Calculated properties

CaAgAu₄In₂ in R3̄m by DFT-r2SCAN → states at the Fermi level 0.37 per eV per atom
Ti₂Mo₅ in R3̄m by DFT-r2SCAN → states at the Fermi level 0.74 per eV per atom
Y₂Ir₃AuGe₄ in P4̄m2 by DFT-r2SCAN → states at the Fermi level 0.45 per eV per atom
Sc2RuPt3Si4 in P-4m2 by DFT-r2SCAN → states at the Fermi level 0.32 per eV per atom
NbV₂Rh₃ in P4/mmm by DFT-r2SCAN → states at the Fermi level 0.73 per eV per atom
antiperovskite Yb₃SnO by DFT-r2SCAN → states at the Fermi level 0.39 per eV per atom
Hf₃VIr₁₂ in P4/mmm by DFT-r2SCAN → states at the Fermi level 0.57 per eV per atom
LuAgSn in P63mc by DFT-r2SCAN → states at the Fermi level 0.13 per eV per atom
Ni₂Pt in Pm by DFT-r2SCAN → states at the Fermi level 1.11 per eV per atom
Ti₂NiGa₂ in P4/mbm by DFT-r2SCAN → states at the Fermi level 0.48 per eV per atom
Rh₁₈Zn₁₁B₈ in P4/mbm by DFT-r2SCAN → states at the Fermi level 0.26 per eV per atom
Y2RhGa8 in P4/mmm by DFT-r2SCAN → states at the Fermi level 0.34 per eV per atom